{"compound": "anatase TiO2 supercell of 16 formula units with 1 La substituting for Ti and 1 Cl for O", "system": "lowest in energy of the arrangements tried, relaxed to σij = 0, P1 space group, ideal anatase frame with a ≤ b, one domain, fixed-strain response at 0 K", "method": "LDA", "remark": "the same calculation in r2SCAN+rVV10 missed its lab check; the cell is polar, so this may be a frozen ferroelectric's response", "orientationally averaged static dielectric constant": 35.0, "total (electronic + ionic) dielectric constant along a": 42.3, "total (electronic + ionic) dielectric constant along b": 38.4, "total (ionic + electronic) dielectric constant in the c direction": 24.2}
{"compound": "CoCl2(a) → CoCl(a) + Cl(a) on Si-terminated CoSi2(111) predosed to a coverage of 5.4 Co atoms/nm²", "system": "slab area 1.12 × 10⁻¹⁴ cm² per cell", "method": "harmonic transition-state theory on r2SCAN+rVV10//rev-vdW-DF2", "remark": "the same calculation in rev-vdW-DF2 missed its lab check on clean surfaces' barriers; may include the slab's own magnetism", "common logarithm of the rate constant of the back reaction in s⁻¹ per site, at 300 °C and unit coverages": 10.6}
{"compound": "clean Al(111)", "system": "surface Al atom (bonded to H and 8 Al; 0.3 Å above the adsorbate-free surface's top heavy atom) beside the adsorbed product of the step SiH4 → SiH3* + H*, at a coverage of 0.91/nm²", "method": "r2SCAN on r2SCAN+rVV10 geometries", "remark": "the product may have lower forms", "Q_Bader of Al (ground state) [e]": 0.84, "q_Bader(Al) with the core hole (hole charge included) [e]": -0.53}
{"compound": "amorphous In-Ga-Zn-O (In:Ga:Zn = 1:1:2)", "system": "O atom (bonded to 4 Zn; 3.11 Å from the defect) at an O vacancy with one H 3.7 Å away (charge -1; as H on metal; the missing O was bonded to 2 Ga and 1 Zn; the metals nearest to the vacant site are Zn at 1.4 Å, In at 1.9 Å, Zn at 2.3 Å, Ga at 3.0 Å and Zn at 3.3 Å)", "method": "r²SCAN", "remark": "such values missed their lab check; a learned potential made the glass; metals trap two of the electrons, and in HSE06 such forms are almost never as stable as charge +1", "C_Q(¹⁷O) [MHz]": 2.17, "EFG asymmetry parameter η": 0.82}
{"compound": "bare Si(100) in the p(2×2) buckled-dimer reconstruction", "system": "Mo atom (in Cl3Mo; bonded to 3 Cl, and to 3 Si of the surface) of reacted MoCl5 (split into Cl3Mo (on Si) and 2 × Cl (on Si)), at a coverage of 0.85/nm²", "method": "HSE06 ΔSCF on r2SCAN+rVV10 geometries", "remark": "not checked against measurements; other products may be lower; about the mean of a spin-split line; less sure for a transition metal in a compound", "Mo 3d5/2 BE shift from Mo bonded to 6 C in gaseous hexacarbonylmolybdenum [eV]": -1.28}
{"compound": "hexagonal HfB2", "space_group": "P6/mmm, #191", "system": "bound Cl–vacancy pair, with the vacancy on the B site,, Cl at a site neighboring 1 B", "method": "PBEsol on rescaled r2SCAN geometries", "remark": "not checked against measurements", "binding energy of interstitial chlorine to the vacancy excluding ZPE (positive for attraction) [eV]": 6.32, "Cl–vacancy binding energy (relative to interstitial Cl, positive for attraction, with r2SCAN ZPE correction) [eV]": 6.36}
{"compound": "the reaction Sc(Me-amd)Cp2* + H* → Sc(Me-amd)(Cp)* + CpH* on Sc/Si-terminated ScSi(010) (axes c < a < b)", "system": "Me-amd: N,N'-dimethylacetamidinate", "method": "harmonic transition-state theory on RPBE//rev-vdW-DF2", "remark": "the path may rise further; only an estimate, as no saddle converged", "common logarithm of the rate constant of the back reaction in s⁻¹ per site, at 300 °C and unit coverages": -7.7}
{"compound": "a-InZnO (In:Zn = 1:2)", "system": "O atom (of a hydroxyl; neighbours Zn at 1.95 Å (which has 4 O), Zn at 1.99 Å (4 O), Zn at 2.04 Å (4 O); H at 1.030 Å; 1.03 Å from the defect) at interstitial H (charge +1; as a hydroxyl; nearest metals Zn at 2.4 Å, Zn at 2.6 Å, Zn at 2.6 Å, Zn at 2.6 Å and Zn at 2.7 Å)", "method": "LAK with a full core hole on r2SCAN geometries", "remark": "such values missed their lab check; a learned potential made the glass; the structure isn't a minimum in HSE06", "ΔE_onset (O K-edge XAS, relative to the same atom without the defect) [eV]": 1.32, "defect-induced shift of the same atom's O K-edge absorption centroid [eV]": 1.22}
{"compound": "gaseous Ni(CO)3(thf)", "system": "name: tricarbonyl(tetrahydrofuran)nickel", "method": "binary-encounter-Bethe (BEB) theory on G0W0 levels//ωB97X-D3(BJ)", "remark": "not checked against measurements", "electron-impact TICS at 50 eV [Å²]": 22.9, "electron-impact TICS at 70 eV [Å²]": 25.3, "electron-impact TICS at 100 eV [Å²]": 25.8, "electron-impact TICS at 200 eV [Å²]": 22.2, "electron-impact TICS at 500 eV [Å²]": 14.1, "electron-impact TICS at 1000 eV [Å²]": 8.87}
{"compound": "GaN", "system": "iron-calcium pair (Fe_Ga–Ca_Ga), charge -1, spin 5/2, about Cs symmetry, nucleus: Ga with 4 N at 1.90 to 1.96 Å, 3.21 Å from the atom with the most spin, mean of 2 alike", "method": "HSE06", "⁶⁹Ga nuclear quadrupole coupling eQV_zz/h [MHz]": -10.1, "EFG asymmetry parameter η": 0.84, "N↑ − N↓ in the atom's Voronoi cell [electrons]": 0.015, "s contribution to the site's PAW-sphere spin magnetisation [electrons]": 0.003, "PAW-sphere p spin population of the atom [electrons]": 0.009, "d contribution to the site's PAW-sphere spin magnetisation [electrons]": 0.005}
{"compound": "theta-Al2O3", "space_group": "C2/m", "system": "vacancy of O next to a vacancy of O, charge -1, spin 1/2, on the O site with 3 Al at a mean 1.83 Å and the O site with 3 Al at a mean 1.79 Å, about C1 symmetry, nucleus: O with 4 Al at 1.79 to 2.07 Å, 2.07 Å from the atom with the most spin", "method": "PBEsol on HSE06 geometries", "Fermi contact hyperfine coupling a_iso of ¹⁷O [MHz]": -24.8, "¹⁷O dipolar hyperfine coupling T (A∥ = a_iso + 2T) [MHz]": -4.29, "eQV_zz/h at the ¹⁷O nucleus [MHz]": -1.56, "N↑ − N↓ in the atom's Voronoi cell [electrons]": 0.031}
{"compound": "Ge–H bond of GeH2(SiH3)–H, a SiGe cluster model, cleaved by F⁻ with NH4⁺ in water", "system": "with 3 extra waters treated explicitly, 1 mol L⁻¹ preassembled etchant, direct pathway involving no adduct", "method": "r2SCAN-D4/SMD//B3LYP-D4", "remark": "this method missed its lab check", "Gibbs free energy of association of the separated reactants into the reactant complex at 25 °C [kJ/mol]": 33.0, "activation free energy ΔG‡ for Ge–H scission with Ge–F bond formation and H transfer at 25 °C (referenced to infinitely separated reactants) [kJ/mol]": 129.6, "free energy of the product complex with respect to the isolated reactants at 25 °C [kJ/mol]": 44.0}
{"compound": "Mg in hcp Ru at the symmetric tilt grain boundary with boundary plane (20-21) and rotation axis [1-210]", "system": "A = 0.72 nm² per solute", "method": "PBEsol", "remark": "the same calculation in r2SCAN missed its lab check", "solute segregation energy to the lowest-energy site from a substitutional site in bulk Ru (negative if bound) [eV]": -1.00}
{"compound": "a-InGaO (In:Ga = 2:1)", "system": "O atom (neighbours Ga at 1.85 Å (which has 5 O), Ga at 2.05 Å (5 O), In at 2.18 Å (6 O), In at 2.29 Å (7 O)), defect-free, melt-quenched sample 4", "method": "LAK ΔSCF on r2SCAN geometries", "remark": "not checked against measurements; a learned potential made the glass", "O 1s binding energy relative to the average for oxygen in the defect-free film [eV]": 0.35}
{"compound": "AlN(10-10) fully covered with Al–NH2 and N–H groups (one adsorbate per top-layer Al or N)", "system": "band of the wag of NH2 bonded to Al (the lower in wavenumber of 2 such; one mode per cell) at the reacting site after the step N-H* + HfCl4 → N-HfCl3* + HCl, computational cell 0.9 nm² in area", "method": "r2SCAN+rVV10", "remark": "noisy force constants; the product may have lower forms; less sure, as it couples to atoms that were held", "portion of the band attributable to the stated motion [%]": 47}
{"compound": "product complex of the gas-phase reaction Mo((CH3)3CN)2(N(CH3)2)2 + SiH3OH → Mo((CH3)3CN)2(N(CH3)2)(OSiH3) + HN(CH3)2", "system": "singlet; second reactant: a molecular model of a lone silanol, in its smallest model; surface modeled: silica", "method": "ωB97X-D3(BJ)", "S_rel (298 K, 1 bar, separated reactants as zero) [J/(mol K)]": -202.7, "net Hirshfeld charge on the first reactant moiety [e]": 0.24}
{"compound": "a-InGaO (In:Ga = 1:5)", "system": "O atom (bonded to 3 Ga; 2.63 Å from the defect) at an O vacancy holding one H (charge +1; as H on metal; the missing O was bonded to 3 Ga; nearest metals Ga at 1.7 Å, Ga at 2.1 Å, Ga at 2.2 Å, Ga at 3.4 Å and Ga at 3.6 Å)", "method": "LAK on r2SCAN geometries", "remark": "such values missed their lab check; a learned potential made the glass; the structure isn't a minimum in HSE06", "C_Q(¹⁷O) [MHz]": 5.39}
{"compound": "MeOH adsorbed on bare monoclinic ZrO2(001)", "system": "coverage 0.93 per nm², reacted: split into CH3O (on Zr) and H (on O), 1 O-H bond opened", "method": "HSE06-D3//r2SCAN+rVV10", "remark": "the surface is metastable, as it has a lower form; other products may be lower", "ΔE_ads, reactive, from the gas phase (exothermic < 0) [eV]": -2.42}
{"compound": "reaction Zr(N(CH3)2)2(Cp)* → Zr(N(CH3)2)2* + (Cp)* on Al-terminated D023-ZrAl3(110)", "method": "rev-vdW-DF2", "remark": "this method missed its lab check; the saddle has no imaginary mode on a rigid slab", "activation energy (Ea) relative to the adsorbed reactant state [eV]": 2.33}
{"compound": "tetragonal ZrSiO4", "space_group": "I41/amd, #141", "system": "interstitial palladium atom, growth conditions chosen to minimise the dopant's formation energy, Pd chemical potential 0 eV referenced to the element", "method": "r2SCAN with HSE06 band edges", "remark": "a lower state may be missing; not checked against measurements", "formation energy at the VBM for charge state +2 [eV]": -0.50, "formation energy at the VBM for charge state +1 [eV]": 1.84, "formation energy at the VBM for charge state 0 [eV]": 5.25, "formation energy at the VBM for charge state -1 [eV]": 10.95, "formation energy at the VBM for charge state -2 [eV]": 15.96, "formation energy at the VBM for charge state -3 [eV]": 22.33}
{"compound": "Cu substituting for Si at the coincidence interface of B20 CoSi(001) with Ti-terminated TiN(111)", "system": "interfacial solute density of one atom per 1.15 nm², 6:15 surface cells in coincidence at 0°, TiN side strained by 1.5% and -2.4%", "method": "r²SCAN", "remark": "this method missed its lab check; an idealized interface, with no sites tried inside the TiN; r2SCAN probably overstates its magnetism; the host has moments that may be an artifact; the interface was relaxed in a higher electronic state; the conductor would break within itself first", "Rice-Wang change in work of separation per solute atom, solute on the CoSi fracture surface (negative if embrittling) [eV]": 0.60, "solute effect on work of separation, ΔW_sep per unit area, solute on the CoSi cleavage surface [J/m²]": 0.08}
{"compound": "a-InZnO (In:Zn = 5:1)", "system": "In atom (bonded to 6 O; 2.80 Å from the defect) at interstitial H (charge -1; as a hydroxyl; nearest metals In at 2.6 Å, In at 2.8 Å, In at 2.8 Å, In at 2.8 Å and In at 2.8 Å)", "method": "LAK on r2SCAN geometries", "remark": "such values missed their lab check, which had only other elements; a learned potential made the glass; it may ionize in a larger cell; metals trap two of the electrons, and in HSE06 such forms are almost never as stable as charge +1; includes a lasting rearrangement of the glass", "¹¹⁵In NQCC (C_Q) [MHz]": 227}
{"compound": "α-cristobalite SiO2(101) with 4.9 single silanols per nm²", "system": "reaction O-SiHCl2* + H2O2 → O-SiHCl(OOH)* + HCl (co-reactant's ligand exchange; following O-H* + SiHCl3 → O-SiHCl2* + HCl; the grafted Si is bonded to one O of the surface), 1.63 nm² cell", "method": "r2SCAN+rVV10", "remark": "so low a frequency is only rough", "TS imaginary frequency (lower bound) [1/cm]": 70}
{"compound": "dissociation of adsorbed AlI3 into AlI2* and I* on the Al/Ir-terminated (110) surface of IrAl at an I precoverage of 4.9 nm⁻²", "system": "slab area 1.02 × 10⁻¹⁴ cm² per cell", "method": "rev-vdW-DF2", "Al–I distance in the transition state, breaking bond [Å]": 3.10, "magnitude of the imaginary frequency at the transition state in the rigid-slab approximation [1/cm]": 30, "q_ads(TS), net Bader charge [e]": 0.09, "ZPE(TS) − ZPE(reactant state) [eV]": -0.01}